1. akimotoite (magnesium metasilicate), Cr(Si) defect, 1 out of 8: LDA+U cell spin magnetic moment 2.001 μ_B, max. atomic spin moment m_s 2.181 μ_B
2. NiSe₂V₂O₁₀ (space group P1̄, No. 2), Vac(V)⁰ defect, 30-atom supercell: r2SCAN cell spin magnetic moment 3 μ_B, max. atomic spin moment m_s 1.147 μ_B
3. La2TaNbO8 (space group P2), P substituting for O (site 1 of 4), 12.5% P: PBEsol cell spin magnetic moment 1 μ_B, max. atomic spin moment m_s 0.271 μ_B
4. Ac₂MnNiO₆ (space group C2/m, No. 12), Zn(Mn) defect, 1 out of 4: vdW-DF2 cell spin magnetic moment 15 μ_B, max. atomic spin moment m_s 2.834 μ_B
5. PtS₂ (platinum disulphide), Fe(Pt) defect in a sheet, Fe doping level: 8.33%: TASK cell spin magnetic moment 4 μ_B, max. atomic spin moment m_s 3.573 μ_B
6. Na₂LiScCl₆ (space group R3, No. 146), V(Sc)⁰ defect, 40-atom supercell: r2SCAN cell spin magnetic moment 3 μ_B, max. atomic spin moment m_s 0.483 μ_B
7. beta-indium(II) selenide (space group P6₃/mmc, No. 194), Co(Se) defect, Co doping level: 6.25%: r2SCAN+rVV10 (remark: doubtful) cell spin magnetic moment 1.001 μ_B, max. atomic spin moment m_s 1.729 μ_B
8. CaTiGeO₅ (space group C2/c, No. 15), Ta(Ti) defect, 1 out of 4: SOGGA11 (remark: doubtful) cell spin magnetic moment 0.028 μ_B, max. atomic spin moment m_s 0.011 μ_B
9. cubic perovskite strontium metasilicate, Sc(Sr) defect, 1 out of 8: r2SCAN (remark: doubtful: the moment doesn't fit the electron count, so bands are partly filled on this k-mesh) cell spin magnetic moment 0.798 μ_B, max. atomic spin moment m_s 0.663 μ_B
10. Ca₂NiTe₄O₁₀Cl₂ (space group P1̄, No. 2), Sb(Te) defect (4-fold site), 1 out of 8: PBEsol (remark: doubtful: the cell isn't fully relaxed) cell spin magnetic moment 3 μ_B, max. atomic spin moment m_s 1.412 μ_B
11. TiClI₂ (space group Cmcm, No. 63), V(Ti)⁰ defect, 32-atom supercell: r2SCAN+D3(BJ) cell spin magnetic moment 3.999 μ_B, max. atomic spin moment m_s 0.968 μ_B
12. monoclinic wolframite scandium orthoniobate, Sc-site vanadium, 1 out of 4: r2SCAN+D3(BJ) cell spin magnetic moment 2 μ_B, max. atomic spin moment m_s 1.607 μ_B
13. ordered Mg₀.₇₅Hg₀.₂₅Te (space group P4̄3m, No. 215), In(Hg) defect, 1 out of 4: PBEsol (remark: doubtful) cell spin magnetic moment 0.481 μ_B, max. atomic spin moment m_s 0.090 μ_B
14. LiCa₂NTe (space group P4/mmm, No. 123), Co(Li) defect, 1 out of 6: PBEsol+SOC cell spin magnetic moment 2.081 μ_B, max. atomic spin moment m_s 1.724 μ_B, largest orbital moment magnitude on any atom 0.051 μ_B
15. ordered W₀.₅Mo₀.₅S₁.₅Se₀.₅ (space group P6̄m2, No. 187), W-site vanadium (site 2 of 2), 1 out of 6: MVS (remark: doubtful) cell spin magnetic moment 0.249 μ_B, max. atomic spin moment m_s 0.137 μ_B
16. Hf₂ZrS₂Se₄ (space group P3̄m1, No. 164), Ta(Zr) defect, 1 out of 4: LDA (remark: doubtful) cell spin magnetic moment 0.288 μ_B, max. atomic spin moment m_s 0.086 μ_B
17. tetragonal strontium molybdate(VI), Ru(Sr) defect, 1 out of 4: PBEsol cell spin magnetic moment 4 μ_B, max. atomic spin moment m_s 3.034 μ_B
18. WMoVSe6, neutral Se vacancy (next to 1 V and 2 W) in a sheet, 27-atom cell: HSEsol cell spin magnetic moment 3 μ_B, max. atomic spin moment m_s 1.762 μ_B
19. Sc₂InN₃ (space group P2/m, No. 10), Hg(In) defect, 1 out of 4: LDA cell spin magnetic moment 0.966 μ_B, max. atomic spin moment m_s 0.195 μ_B
20. BiSbSe2Te (space group R3m), Ti substituting for Sb, 25% Ti: LDA (remark: doubtful: the moment doesn't fit the electron count, so bands are partly filled on this k-mesh) cell spin magnetic moment 0.857 μ_B, max. atomic spin moment m_s 0.459 μ_B
21. LaLuNb2O8 (space group P2), F substituting for O (site 1 of 4), 1 in 16: PBEsol (remark: doubtful: the cell isn't fully relaxed) cell spin magnetic moment 0.163 μ_B, max. atomic spin moment m_s 0.021 μ_B
22. AlPS₄ (aluminium thiophosphate) (space group C2/m, No. 12), Pᵢ⁰ defect, 48-atom supercell: PBEsol+D3(BJ) cell spin magnetic moment 1 μ_B
23. CdHgZnTe₃ (space group P3m1, No. 156), Ga(Cd) defect (site 2 of 2), 1 out of 8: r2SCAN (remark: doubtful: the moment doesn't fit the electron count, so bands are partly filled on this k-mesh) cell spin magnetic moment 0.556 μ_B, max. atomic spin moment m_s 0.120 μ_B
24. ordered Ga₀.₈₇₅Al₀.₁₂₅Se₀.₆₂₅S₀.₃₇₅ (space group P3m1, No. 156), Ge(Ga) defect (site 4 of 7), 1 out of 21: vdW-DF-C09 (remark: doubtful) cell spin magnetic moment 0.248 μ_B, max. atomic spin moment m_s 0.056 μ_B
25. Na2TaBiO6 (space group R3), Ge substituting for Bi, 1 in 4: HSE06 (remark: doubtful) cell spin magnetic moment 0.500 μ_B, max. atomic spin moment m_s 0.054 μ_B
26. SrPtO₃ (space group Cmcm, No. 63), Hᵢ⁰ defect, 30-atom supercell: r2SCAN cell spin magnetic moment 1 μ_B, max. atomic spin moment m_s 0.285 μ_B
27. Li₅ReO₆ (space group C2/m, No. 12), Cd(Li) defect (site 1 of 3), 1 out of 20: PBEsol cell spin magnetic moment 1 μ_B, max. atomic spin moment m_s 0.200 μ_B
28. benitoite-type BaSi₄O₉, Ir(Si) defect (4-fold site), 1 out of 8: r2SCAN+D3(BJ)-ATM cell spin magnetic moment 1 μ_B, max. atomic spin moment m_s 0.405 μ_B
29. tetragonal strontium titanium trioxide, Lu(Ti) defect, 1 out of 8: OFR2 (remark: doubtful: the moment doesn't fit the electron count, so bands are partly filled on this k-mesh) cell spin magnetic moment 0.764 μ_B, max. atomic spin moment m_s 0.045 μ_B
30. CoCu2Al4 (space group R-3m), neutral Al-on-Cu antisite, 28-atom cell: HSE06 cell spin magnetic moment 4.773 μ_B, max. atomic spin moment m_s 1.565 μ_B
31. orthorhombic lanthanum orthotantalate, C(O) defect (site 1 of 4), C doping level: 6.25%: r2SCAN cell spin magnetic moment 2 μ_B, max. atomic spin moment m_s 1.068 μ_B
32. GeAl2O4 (space group Ama2), neutral Al-on-Ge antisite, 42-atom cell: PBEsol cell spin magnetic moment 1 μ_B, max. atomic spin moment m_s 0.118 μ_B